AgTlSe in Pnma, no. 62; r2SCAN; lowest optical phonon at the zone centre (negative if imaginary): 22.47 cm⁻¹
Mn2InGa in P4/mmm; PET-OMat-S (machine-learned potential); lowest optical phonon at the zone centre (negative if imaginary): 96.37 cm⁻¹
Ba2CuO3 in Immm, no. 71; PBEsol; lowest optical phonon at the zone centre (negative if imaginary): 88.66 cm⁻¹
SrTiSb in I4/mmm, no. 139; PBEsol; lowest optical phonon at the zone centre (negative if imaginary): 80.91 cm⁻¹
gallium arsenide in P42/mnm, no. 136; HSE06; lowest optical phonon at the zone centre (negative if imaginary): 25.61 cm⁻¹
Cu2ZnSnS3Se in P1, no. 1; r2SCAN; lowest optical phonon at the zone centre (negative if imaginary): 70.43 cm⁻¹
HgZn5S4Te2 in R3, no. 146; Stillinger-Weber (force field); lowest optical phonon at the zone centre (negative if imaginary): 73.10 cm⁻¹
RbCa2TaO5 in Immm, no. 71; PBEsol; lowest optical phonon at the zone centre (negative if imaginary): 92.33 cm⁻¹; mean electronic relative permittivity: 4.099; mean lattice thermal conductivity at 300 K: 3.056 W/(m K); mean lattice thermal conductivity at 300 K with a single isotope of each element: 3.065 W/(m K); long-wavelength refractive index (mean over directions): 2.025
AuAlS2 in R-3m; rev-vdW-DF2; lowest optical phonon at the zone centre (negative if imaginary): 85.17 cm⁻¹
Ca2ScO3Cl in P4/nmm, no. 129, same cell size and shape as Sr2ScO3Cl; PBEsol; lowest optical phonon at the zone centre (negative if imaginary): -125.5 cm⁻¹; mean electronic relative permittivity: 3.801; long-wavelength refractive index (mean over directions): 1.950; birefringence (extraordinary less ordinary index): -0.040
HfPtSe3Te in P3m1; HSE06+D3(BJ); lowest optical phonon at the zone centre (negative if imaginary): 31.46 cm⁻¹
SnGeSi6 in Pmm2, at 2 GPa; GFN1-xTB (tight binding); lowest optical phonon at the zone centre (negative if imaginary): 37.93 cm⁻¹